La$_{3}$Au$_{2}$ in #69 / DFT (r2SCAN) / density of states N(E) averaged over approximately E$_{F}$ ± 0.4 eV: 1.014 states/eV per atom / Hill shear modulus: 18.38 GPa / Young's modulus E in the Hill approximation: 47.65 GPa / Poisson's ratio (Hill): 0.297 / polycrystalline longitudinal sound velocity: 2.608 km/s / shear sound speed (polycrystalline): 1.402 km/s